Simulation summary

PBE0 gives Cd3Ga3As3SeS2 (Cm) a calculated band gap of 1.93 eV.

PBEsol gives V3Au5 (Amm2) (on the lattice of V3Ir5) (remark: doubtful) a magnetic moment of 0.22 μB per atom.